First-principles data

DFT-r2SCAN predicts that monoclinic As2O6PuRb2 (space group C2/m, No. 12) has a magnetisation of 0.20 T.